Calculated properties

- ruthenium monoaluminide (RuAl) (space group Pm-3m), V_Al–C complex, C coordinated by 4 Ru and 1 Al: RPBE on rescaled r²SCAN geometries (remark: not checked against measurements; the lone vacancy reconstructs, with one Ru atom moved from its own site to a site of Al) binding energy E_b between the vacancy and the C interstitial (zero-point vibrations omitted, positive if binding is favourable) 1.08 eV, C–vacancy binding energy (relative to interstitial C, positive for attraction, with r2SCAN ZPE correction) 1.10 eV
- Br2 adsorbed on a free monolayer of MoS2, coverage 0.72 per nm², intact: r²SCAN+rVV10 minimum Br-S distance between adsorbate Br and surface S 2.75 Å, largest change in d(Br–Br) from the free to the adsorbed molecule 0.064 Å
- free-standing HfO2 slab (parent phase: polar orthorhombic Pca21, orientation: (111), cation layers: 5), polar c axis, OH⁻ groups added to the positive face and H⁺ ions to the negative face, 1 of each per 45 Å² surface cell: r²SCAN+rVV10 (remark: not checked against measurements) average nearest-neighbour bond length in cation plane 1 starting from the polarisation's positive face 2.135 Å, average nearest-neighbour bond length in cation plane 2 starting from the polarisation's positive face 2.131 Å, average nearest-neighbour bond length in cation plane 3 starting from the polarisation's positive face 2.131 Å, average nearest-neighbour bond length in cation plane 4 starting from the polarisation's positive face 2.130 Å, average nearest-neighbour bond length in cation plane 5 starting from the polarisation's positive face 2.110 Å
- otherwise H-terminated Si(110), band of the bend of SiH bonded to Ge and two Si (2 modes per cell) at the reacting site after the step SiH2Cl2(g) → SiH2Cl* + Cl* (at two bonded surface atoms (bare Ge and bare Ge)), cell area 1.3 nm²: PBEsol (remark: not checked against measurements; the product may have lower forms; rough, from few k-points) per-cell infrared absorption intensity summed over x and y in the surface plane 580 km/mol
- CF2 on hydroxyl-covered β-Ga2O3(010), terminal OH density 5.8 nm⁻², bridging OH density 5.8 nm⁻², molecularly adsorbed at 0.73 per nm²: rev-vdW-DF2//r²SCAN+rVV10 (remark: not checked against measurements; at best metastable, as a reacted form is lower in r2SCAN+rVV10; a bond of the surface opens) E_ads (negative for stable adsorption) -1.64 eV
- V_N near the SiO2/GaN interface on the polar faces of GaN, 1.3 Å into GaN from interface 1, Ga-polarity (0001) face of GaN touching SiO2, 4 bonds to Ga: HSE06 (remark: one site in one model) M_tot (spin) for charge state -2 1 μB, shortest Ga–Ga internuclear distance across the vacancy with defect charge q = -2 2.56 Å, maximum on-site spin moment from Hirshfeld partitioning, on Ga, charge state -2 0.36 μB
- solid W(C4H6)3 (C4H6 has SMILES C=CC=C), molecular crystal, space group P63/m, 2 formula units per primitive cell, hypothetical packing copied from the Mo analogue, an ordered model of a disordered crystal: rev-vdW-DF2 (remark: this method missed its lab check on differences between like compounds; melting and decomposition are ignored; this method overstates metal-organics' vapor pressures, on average over tenfold; this functional's sublimation energies depend on the pseudopotentials) base-10 logarithm of the vapor pressure in Pa at 25 °C -1.5, base-10 logarithm of the vapor pressure in Pa at 75 °C 0.8, base-10 logarithm of the vapor pressure in Pa at 125 °C 2.5, base-10 logarithm of the vapor pressure in Pa at 175 °C 3.8, sublimation temperature T_sub at a vapour pressure of 1 mmHg 387 K
- reaction Mo(PhEt)2* + O* → Mo(cyclo[C(CHCH3)CHCHCHCHCH])(PhEt)* + OH* on Mo(110) precovered with 4.6 O per nm², 1.75 nm² cell, PhEt: ethylbenzene: optB88-vdW//rev-vdW-DF2 (remark: the same calculation in rev-vdW-DF2 missed its lab check on clean surfaces' barriers; the clean surface's cell may differ in width) TS energy shift, covered minus clean surface, gas-referenced 0.74 eV
- (100) surface of α-PbO2-type (Pbcn) TiO2, bare, lowest termination found: r²SCAN+rVV10 (remark: not checked against measurements) surface energy 1.73 J/m²
- adsorbed Ca atom on the Si termination of R-3m CaSi2(0001), lowest-energy termination, no surface reconstruction: r2SCAN (remark: not checked against measurements; this ideal face wouldn't be stable in equilibrium) Vineyard pre-exponential factor 3.5 THz, imaginary-mode frequency magnitude ν_i at the TS 2.7 THz
- CH3C(CH)CH3 on Al-terminated γ-TiAl(110): rev-vdW-DF2 adsorbate net charge from Bader charge analysis -1.78 e, ΔΦ upon adsorption (1 adsorbate per 1.37 nm²) -0.20 eV, highest harmonic vibrational frequency of the adsorbate 2992 cm-1
- amorphous SiO2, one Xe atom, at one cell's lowest site, centred 3.07 Å from the nearest atom of the undisturbed glass, closest contact Xe to O 3.18 Å, at rest: r²SCAN+rVV10 (remark: a learned potential made the glass) harmonic vibrational frequency of the guest's highest mode with the glass atoms frozen 90 cm-1, 2nd highest harmonic frequency of the guest (host atoms fixed) 60 cm-1, 3rd highest guest harmonic frequency in the frozen-host approximation 40 cm-1
- an isolated pair of neutral Na and P atoms, lowest electronic state found: scalar-relativistic r²SCAN HOMO energy at 0.35 Å -4.55 eV, HOMO energy at 0.4 Å -4.83 eV, HOMO energy at 0.45 Å -5.35 eV, HOMO energy at 0.5 Å -5.45 eV, HOMO energy at 0.6 Å -5.69 eV, HOMO energy at 0.7 Å -5.19 eV
- an isolated pair of neutral Kr and Hf atoms, lowest electronic state found, relative to the separate atoms: scalar-relativistic ωB97M-V (remark: not checked against measurements; lacks spin-orbit coupling, which matters here) V(r = 3 Å) 0.227 eV, V(r = 3.25 Å) 0.126 eV, V(r = 3.5 Å) 0.058 eV
- free pair of neutral germanium and thallium atoms, head-on impact, CM-frame energies, lowest electronic state obtained: scalar-relativistic ωB97M-V (remark: not checked against measurements) r_min(E = 300 eV) 0.932 Å, r_min(E = 1000 eV) 0.688 Å, r_min(E = 3000 eV) 0.506 Å
- columbium (Nb) (space group Im-3m), free-standing (100) slab, 0.5 nm thick,, thickness of 3 atomic planes: PBEsol on rescaled r²SCAN geometries (remark: not checked against measurements) formation energy per atom relative to the parent bulk crystal at 0 K 1.109 eV/atom, energy relative to bulk, normalised to the nominal surface area (T = 0 K) 2.47 J/m^2